Crystal, Space group, Case, Functional, Remark, Enthalpy of formation [eV/atom], experiment
MgN4TiZnZr, #10, -, AM05, doubtful: it includes the strain energy of another functional's geometry, -1.07, -
AuO4S, #82, -, DFT-r2SCAN, -, -0.81, -
magnesium bismuth oxide (MgBi2O6), #12, -, DFT-PBEsol, -, -1.01, -
CdSe2Te3Zn4, #160, -, DFT-r2SCAN, -, -0.62, -
magnesium gold nitride (Mg3AuN), #221, -, PET-OMAD-S (machine-learned potential), -, -0.60, -
B2GeMo4Sn, #187, -, PET-MAD-S 1.6 (machine-learned potential), -, -0.22, -
AgBeCuGeTe4, #82, -, DFT-HSE06, -, -0.21, -
FHLa2SSe, #156, 1 + 1 superlattice, DFT (LDA), doubtful: it includes the strain energy of another functional's geometry, -2.44, -
intermetallic ZrAlGa2, #123, -, r2SCAN+SOC, -, -0.49, -
CaScB4, P6/mmm, -, DFT-HSE06, -, -0.53, -
MgSe2TeZn2, #156, -, DFT-r2SCAN, -, -0.86, -
TiMo2Pt, P42/mmc, -, AM05, doubtful: it includes the strain energy of another functional's geometry, -0.33, -
sodium lithium telluride (NaLiTe), #129, -, MACE-MPA-0 (machine-learned potential), -, -1.02, -
yttrium lutetium cobalt carbide (YLuCo2C2), #69, -, DFT-HSE06, doubtful, -0.38, -
Y2ZrO3, I4/mmm, -, DFT-HSE06, -, -2.66, -
scandium aluminum bismuth oxide (ScAlBi2O6), #8, -, MACE-MPA-0 (machine-learned potential), -, -2.35, -
HfPbSi2O8, I-4m2, -, DFT-HSE06, -, -2.57, -
intermetallic CrMn2Ga, #225, -, DFT-r2SCAN, "doubtful: the run may have ended in a false, metastable or unconverged electronic or spin state", 0.23, -
Pd5Sn, C2/m, -, DFT-r2SCAN, -, -0.37, -
intermetallic Ba4Mg4CuAg3, #107, -, DFT-r2SCAN, -, -0.14, -
intermetallic TiAl5, #167, -, r2SCAN+SOC, doubtful: it includes the strain energy of another functional's geometry, -0.22, -
CsNO2, #44, -, DFT-PBEsol, -, -1.01, "CsNO2 (cubic, Pm-3m): formation enthalpy -369.4 kJ/mol (298 K)"
sodium thallium zinc sulfide (NaTlZnS2), #12, -, DFT-r2SCAN, -, -0.89, -
intermetallic ZrIrPtNi, #47, -, MACE-MPA-0 (machine-learned potential), -, -0.74, -